Within r2SCAN with HSE06 band edges, interstitial H in Ba2Sn3O8 (space group C2/m) (in the growth that favours it most) (remark: further charges may be stable) is found to have a defect formation energy with EF halfway between the VBM and CBM of -0.03 eV. Within r2SCAN with HSE06 band edges, substitutional gallium on the silicon site in orthorhombic Os2Si3 (space group Pbcn, No. 60) (8d (0.13, 0.4, 0.4), at the defect's most favourable chemical potentials) is found to have a defect formation energy with EF halfway between the VBM and CBM of 0.16 eV. Cr vacancy in CaCrO4 (space group I41/amd) (in the growth that favours it most) was studied in r2SCAN with HSE06 band edges, where its defect formation energy with EF halfway between the VBM and CBM equals 4.61 eV. Within r2SCAN+rVV10 with HSE06 band edges, substitutional lithium on the magnesium site in tetragonal MgCu2SiTe4 (space group I-42m, No. 121) (in the growth limit that most favours this defect) is found to have a defect formation energy with EF halfway between the VBM and CBM of -0.18 eV.